Computed values

Q: What does RPBE//r2SCAN+rVV10 give for the reaction O-H* + SnBr4 → O-SnBr3* + HBr (first ligand exchange) on α-cristobalite SiO2(101) with a single-silanol surface concentration of 4.9 × 10¹⁴ cm⁻² (cell area 1.63 nm²) (remark: r2SCAN+rVV10 missed its lab check on barriers)?
A: The activation energy from the adsorbed state is 1.14 eV, the relative energy of the TS (separated reactants = 0) is 1.46 eV, the activation barrier for the reverse reaction, starting from the adsorbed products is 0.61 eV and the effective activation barrier E_eff (maximum height of any state above any preceding state, desorption included) is 1.46 eV.

Q: What does r2SCAN+rVV10 give for the etch step (*Ge)2(*GeH)Ge(SH) + HCl(g) → (*Ge)2GeCl(SH) + *GeH2 (HCl breaking the Ge-Ge dimer bond) on Ge(100)-(2×1):H,SH in which every dimer carries one SH and one H and every SH sits on the same side of the row (starting bond lengths at the Ge site: S 2.26, Ge 2.45, Ge 2.46, Ge 2.50 Å, 1.28 nm² cell) (remark: this method missed its lab check on barriers; a lower path may exist)?
A: The activation energy from the adsorbed state is 1.36 eV, the transition-state energy vs. reactants at infinite separation is 1.04 eV and the Eb,rev is 1.45 eV.

Task: estimate the RPBE//r2SCAN+rVV10 result for the reaction Si(OEt)4 → Si(OEt)3* + OEt* (dissociative adsorption) on clean Si(100) p(2×2) with buckled dimers (cell area 1.18 nm²) (remark: r2SCAN+rVV10 missed its lab check on barriers).
Answer: activation energy from the adsorbed state 0.10 eV, relative energy of the TS (separated reactants = 0) 0.32 eV, Ea (reverse) 0.97 eV and overall reaction barrier, taken as the largest uphill energy difference from any earlier to any later state 0.32 eV

Q: What does RPBE//r2SCAN+rVV10 give for the etch step (*N)2SiF2 + HF(g) + H2O(g) → (*N)SiF3 + *NH + H2O(g) (HF breaking the Si-N back bond, with H2O as the proton's relay; once the site has reacted with 1 HF; the site also has a dative bond to *NH2) on (0001) surface of β-Si3N4 with 6.0 NH2 nm⁻² and 6.0 NH nm⁻² (1.50 nm² supercell) (remark: r2SCAN+rVV10 missed its lab check on barriers; a higher saddle may lie on the way; a lower path may exist)?
A: The activation energy from the adsorbed state is 1.58 eV, the transition-state energy vs. reactants at infinite separation is 1.03 eV and the reverse activation barrier relative to the adsorbed products is 0.80 eV.